formula; symmetry; system; method; remark; result
clean Ir(100) surface after uptake of 6.8 Cl atoms/nm²; -; 1.18 nm² surface cell; RPBE//r2SCAN+rVV10; r2SCAN+rVV10 missed its lab check on level shifts; "φ 5.19 eV; change in work function from the unmodified surface -0.21 eV"
Ta2N; P-3m1; free-standing [0001] nanowire (d = 0.46 nm), wire stoichiometry Ta4N2, 6 atoms in the 1D unit cell; RPBE on rescaled r2SCAN geometries; this method missed its lab check on elements' work functions; electron work function 3.14 eV